Calculations on the neutral Cl-loss channel leading to rearranged BCl(AsH3)⁻ in gas-phase DEA to BCl2(AsH3) with ωB97M-V//ωB97X-D3(BJ) (remark: not checked against measurements) yield a thermochemical threshold energy at 0 K of 0.70 eV.
With ωB97M-V//r2SCAN+rVV10, we obtain for the reaction Zn* + Cl* + CH3OH(g) → Zn(OCH3)* + HCl(g) at a top Zn atom (originally bonded to 4 Cl) on δ-ZnCl2 (100) slab (1.82 nm^2 surface supercell) (remark: not checked against measurements) a reaction energy of the ligand's uptake of 0.58 eV.
Calculations on the reaction O-Si(OEt)3* + H2O → O-Si(OH)(OEt)2* + EtOH (co-reactant's ligand exchange; following O-H* + Si(OEt)4 → O-Si(OEt)3* + EtOH; the grafted Si is bonded to one O of the surface) on amorphous SiO2 with 4.1 OH per nm² (1.45 nm² cell) with r2SCAN+rVV10 (remark: not checked against measurements; one patch of a glass that a learned potential made) yield an adsorption energy before reaction (negative if bound) of -0.53 eV, a reaction energy (from the separated reactants to the separated products) of 0.27 eV, a reaction energy (from the separated reactants to the separated products, at the best site found) of 0.05 eV, a reaction energy (from the separated reactants to the adsorbed products, before desorption) of -0.06 eV and a desorption energy of the gaseous product of 0.32 eV.
Calculations on the reaction Ru(PhEt)(Et-chd) → Ru(PhEt)* + Et-chd* (Ru(PhEt)(Et-chd) = (1-ethyl-1,4-cyclohexadiene)(ethylbenzene)ruthenium) at a full inhibitor layer of acetylacetone (enol) (bound by Hacac → C5H7O2* + ½ H2; 2.5 per nm²), less one molecule per cell, on bare Ru(0001) slab (1.57 nm² surface unit cell, gas-phase pressure of 10 Pa) with transition-state theory on optB88-vdW//r2SCAN+rVV10 (remark: not checked against measurements; a spectator ligand has slipped on or left its metal; from a constrained structure, not a true saddle; the inhibitors move aside, over an unknown barrier; with estimated vibrations) yield a log10 of the net rate per site in s⁻¹, ignoring competing reactions (150 °C) of -17.9, a log10 of the net rate per site in s⁻¹, ignoring competing reactions (250 °C) of -14.4 and a log10 of the net rate per site in s⁻¹, ignoring competing reactions (350 °C) of -12.1.
With rev-vdW-DF2, we obtain for MoCl2* dissociation to MoCl* + Cl* on N/Mo(110) with 7.1 N atoms/nm² (cell cross-section 1.12 nm^2) (remark: this method missed its lab check on clean surfaces' barriers; the saddle has no imaginary mode on a rigid slab; the layer rearranges into a higher form than its reference, and a lower one may exist) an energy of the transition state less that on the clean surface, both relative to the gas of 0.28 eV.
With HSE06-D3(BJ)//r2SCAN+rVV10, we obtain for the reaction O-H* + O-Zr(C5H5)(NMe2)2* → (O)2Zr(C5H5)(NMe2)* + HNMe2 (later ligand exchange; following O-H* + ZrCp(NMe2)3 → O-Zr(C5H5)(NMe2)2* + HNMe2; the grafted Zr is bonded to two O of the surface) on amorphous InGaZnO4 with 6.9 OH per nm² (1.16 nm² cell) (remark: r2SCAN+rVV10 missed its lab check on barriers; a higher saddle may lie on the way; may be largely strain; one patch of a glass that a learned potential made) an activation barrier of 0.82 eV, a reverse barrier (from the adsorbed products) of 0.58 eV and an overall barrier (largest rise from any state to a later one, desorption included) of 1.56 eV.
With RPBE on r2SCAN+rVV10 geometries, we obtain for lone cobalt atom on a free-standing one-layer GaS membrane with one missing S atom in the top face (remark: not checked against measurements; a trap on the path costs more to leave; from below, a trap on the path costs more to leave; leaving the opening costs more) a barrier to pass through the sheet from where it lands (from above) of 1.28 eV and a barrier to pass through the sheet from where it lands (from below) of 0.43 eV.
Calculations on HCl adsorbed on the clean MgO(100) surface (coverage 0.71 per nm², reacted: split into Cl (on Mg) and H (on O), 1 Cl-H bond opened) with r2SCAN+rVV10 (remark: not checked against measurements) yield a reactive adsorption energy from the gas (negative if exothermic) of -1.37 eV.
Calculations on SiH3I adsorbed on Ru/Si-terminated CsCl-type RuSi(110) with detailed balance with unit sticking on optB88-vdW//rev-vdW-DF2 (remark: the same calculation in rev-vdW-DF2 missed its lab check on binding energies; a pose with a barely broken bond is lower; some starts fell apart, so it may be short-lived) yield a log10 of the desorption rate constant in s⁻¹ (200 °C) of 0.1, a log10 of the desorption rate constant in s⁻¹ (300 °C) of 3.0 and a log10 of the desorption rate constant in s⁻¹ (400 °C) of 5.0.
Calculations on the reaction Ta((CH3)3CN)(N(CH3)2)* → Ta((CH3)3CN)* + N(CH3)2* on Al-terminated Al3Ta(110) with harmonic transition-state theory on rev-vdW-DF2 (remark: this method missed its lab check on barriers; an earlier saddle may be higher) yield a log10 of the forward rate constant in s⁻¹ (200 °C) of 1.3, a log10 of the forward rate constant in s⁻¹ (300 °C) of 3.3, a log10 of the forward rate constant in s⁻¹ (400 °C) of 4.7 and a log10 of the backward rate constant in s⁻¹ (300 °C, per site at unit coverages) of 9.3.
With r²SCAN, we obtain for Mg/Si co-substituted wurtzite GaN with cation-site fractions of 4.17% Mg and 4.17% Si (relaxed lattice parameters and positions (zero stress), one Ga44Mg2Si2N48 SQS, no configurational averaging) (remark: not checked against measurements) a static permittivity perpendicular to c (at fixed strain) of 9.57 and a static permittivity along c (at fixed strain) of 10.57.
With ωB97M-V/SMD//B3LYP-D4, we obtain for the second intermediate in the aqueous cleavage of the Si-N bond of Si(OH)3-N(SiH3)2 (a cluster model of silicon nitride) by water (3 further explicit waters, in pure water, associative path; at this point: adduct) a Si-N Wiberg bond order (bond to the leaving group) of 0.36, an intrinsic atomic orbital charge on the central Si of 1.86 e and an intrinsic atomic orbital charge on the leaving N of -1.10 e.